According to HISS, nitrogen vacancy near the a-Al2O3/a-Si3N4 interface (d = 4.1 Å from interface 2 into a-Si3N4, local coordination 2 × Si) (remark: one site in one model; a metastable level in HSE06; its rebonding leaves an atom further out short of a bond; not converged with the cell's size; the same calculation in HSE06 missed its lab check) has a transition level above valence band of amorphous Si3N4 (+3/+2) of 1.10 eV.

At the r2SCAN meta-GGA level, interstitial N near the interface of SiO2 on Si3N4 (1.1 Å into the amorphous SiO2 from interface 2, bonded to 1 N + 1 Si at charge +1, bonded to 3 Si at charge -3) (remark: one site in one model; includes a wider rearrangement of the stack; the defect moves or rebonds away from this site; not converged with the cell's size; an unsure charge correction; the same calculation in HSE06 missed its lab check) shows a transition level above valence band of amorphous Si3N4 (-1/-3) of 2.05 eV.